Simulation summary

Q: What does r2SCAN give for rhombohedral GdKS2 in #166?
A: The maximum on-site magnetic moment is 6.97 Bohr magnetons, the saturation magnetization is 0.00 T and the energy change from FM to the most stable non-FM ordering is -2 meV per magnetic atom.

Q: What does r2SCAN give for perovskite Ni3MgC (remark: the magnetic order is undecided)?
A: The maximum on-site magnetic moment is 0.16 Bohr magnetons, the saturation magnetization is 0.12 T, the absolute value of the spin polarization at E_F is 65 % and the energy change from FM to the most stable non-FM ordering is 1 meV per magnetic atom.

Task: estimate the r2SCAN+rVV10 result for MnCrSi2N4 in P21.
Answer: maximum on-site magnetic moment 3.82 Bohr magnetons, saturation magnetization 0.00 T and energy change from FM to the most stable non-FM ordering -254 meV per magnetic atom

Task: estimate the PBE result for cubic HfCo2Si in #225.
Answer: maximum on-site magnetic moment 1.05 Bohr magnetons, saturation magnetization 0.44 T, absolute value of the spin polarization at E_F 98 % and energy change from FM to the most stable non-FM ordering 64 meV per magnetic atom

Task: estimate the r2SCAN+U result for monoclinic perovskite MnBiO3 in #15.
Answer: maximum on-site magnetic moment 3.42 Bohr magnetons
Experiment gives MnBiO3 (monoclinic perovskite, C2) an ordered moment of 3.2 μB (for Mn, 20 K, neutron powder diffraction).

Q: What does r2SCAN give for rhombohedral Al2ZrSc in #160?
A: The maximum on-site magnetic moment is 0.23 Bohr magnetons, the saturation magnetization is 0.03 T, the absolute value of the spin polarization at E_F is 4 % and the energy change from FM to the most stable non-FM ordering is 11 meV per magnetic atom.

Q: What does r2SCAN give for hexagonal Ru2BaO6 in #194?
A: The maximum on-site magnetic moment is 1.12 Bohr magnetons, the saturation magnetization is 0.00 T and the energy change from FM to the most stable non-FM ordering is -186 meV per magnetic atom.

Q: What does HSE06 give for NaGdSiS4 in P21?
A: The maximum on-site magnetic moment is 6.99 Bohr magnetons, the saturation magnetization is 0.00 T and the energy change from FM to the most stable non-FM ordering is 0.0 meV per magnetic atom.

Q: What does r2SCAN give for tetragonal CoCs6Se2Br5 in #119?
A: The maximum on-site magnetic moment is 2.28 Bohr magnetons, the saturation magnetization is 0.00 T, the absolute value of the spin polarization at E_F is 0.0 % and the energy change from FM to the most stable non-FM ordering is -187.6 meV per magnetic atom.

Q: What does r2SCAN+U give for cubic CrF2 in #229?
A: The maximum on-site magnetic moment is 2.99 Bohr magnetons, the saturation magnetization is 0.00 T and the energy change from FM to the most stable non-FM ordering is -37 meV per magnetic atom.
In experiments on CrF2 (P21/c), the ordered moment is 3.96 μB (for Cr, 4.2 K).

Q: What does r2SCAN+U give for monoclinic Fe4La3SrO12 in #6?
A: The maximum on-site magnetic moment is 3.81 Bohr magnetons, the saturation magnetization is 0.00 T, the absolute value of the spin polarization at E_F is 0.0 % and the energy change from FM to the most stable non-FM ordering is -80 meV per magnetic atom.

Task: estimate the r2SCAN result for tetragonal AlEuLaO4 in #107.
Answer: maximum on-site magnetic moment 6.61 Bohr magnetons, saturation magnetization 0.00 T and energy change from FM to the most stable non-FM ordering -7 meV per magnetic atom

Q: What does r2SCAN give for A-type Eu2O3 in P-3m1?
A: The maximum on-site magnetic moment is 5.95 Bohr magnetons, the saturation magnetization is 1.95 T and the energy change from FM to the most stable non-FM ordering is 1 meV per magnetic atom.

Q: What does r2SCAN give for orthorhombic FeTe in #38?
A: The maximum on-site magnetic moment is 3.12 Bohr magnetons, the saturation magnetization is 0.00 T, the absolute value of the spin polarization at E_F is 0.0 % and the energy change from FM to the most stable non-FM ordering is -100 meV per magnetic atom.
As measured, FeTe (P4/nmm) has an ordered moment of 2 μB (for Fe, approximate, slightly off-stoichiometric).

Q: What does r2SCAN+U give for olivine FeMnSiO4?
A: The maximum on-site magnetic moment is 4.25 Bohr magnetons, the saturation magnetization is 0.00 T and the energy change from FM to the most stable non-FM ordering is -22 meV per magnetic atom.

Task: estimate the r2SCAN+U result for monoclinic Co5Na2O10 in #12.
Answer: maximum on-site magnetic moment 1.04 Bohr magnetons, saturation magnetization 0.00 T and energy change from FM to the most stable non-FM ordering -19 meV per magnetic atom

Q: What does r2SCAN give for tetragonal SnInNi4Mn2 in #123?
A: The maximum on-site magnetic moment is 3.86 Bohr magnetons, the saturation magnetization is 0.97 T, the absolute value of the spin polarization at E_F is 36 % and the energy change from FM to the most stable non-FM ordering is 67 meV per magnetic atom.

Task: estimate the r2SCAN result for Mn2SnSb in P-6m2.
Answer: maximum on-site magnetic moment 3.76 Bohr magnetons, saturation magnetization 0.00 T, absolute value of the spin polarization at E_F 0.0 % and energy change from FM to the most stable non-FM ordering -21.6 meV per magnetic atom

Task: estimate the r2SCAN result for Heusler MnCo2Sb.
Answer: maximum on-site magnetic moment 3.60 Bohr magnetons, saturation magnetization 1.31 T, absolute value of the spin polarization at E_F 100 % and energy change from FM to the most stable non-FM ordering 210 meV per magnetic atom

Task: estimate the r2SCAN+U result for trigonal MnCd2O3 in #157.
Answer: maximum on-site magnetic moment 4.03 Bohr magnetons, saturation magnetization 0.00 T and energy change from FM to the most stable non-FM ordering -33 meV per magnetic atom

Task: estimate the r2SCAN+rVV10 result for tetragonal CoRbBr3 in #140.
Answer: maximum on-site magnetic moment 2.54 Bohr magnetons and saturation magnetization 0.00 T
Experiment gives CoRbBr3 (P63/mmc) an ordered moment of 3.4 μB (for Co, 4.4 K).

Task: estimate the r2SCAN+U result for rhombohedral V2Mn2Cs2O9 in #166.
Answer: maximum on-site magnetic moment 3.08 Bohr magnetons and saturation magnetization 0.00 T

Q: What does r2SCAN+U+rVV10 give for tetragonal Fe2LiCl5 in #141?
A: The maximum on-site magnetic moment is 3.61 Bohr magnetons, the saturation magnetization is 0.00 T and the energy change from FM to the most stable non-FM ordering is -6 meV per magnetic atom.

Task: estimate the r2SCAN+U result for triclinic NbFeCl6 in #2.
Answer: maximum on-site magnetic moment 3.58 Bohr magnetons, saturation magnetization 0.19 T and energy change from FM to the most stable non-FM ordering 1 meV per magnetic atom